DFT results

[DFT-PBEsol] Ni6ZnGa8 (R-3): cell volume per atom = 13.5 A^3/atom
[DFT (LDA)] B4P2AsSb (R3m): reciprocal of the direction-averaged inverse hole effective mass = 0.307 mₑ
[LDA (VWN)] Nb2GaN (P6_3/mmc), Ga-site Zn, doped with 25% zinc: DOS within ~0.4 eV of E_F = 0.487 states/eV per atom
[OFR2] LaScTi2O6 (R3) (remark: doubtful: it includes the strain energy of another functional's geometry): ΔH_f = -3.24 eV atom⁻¹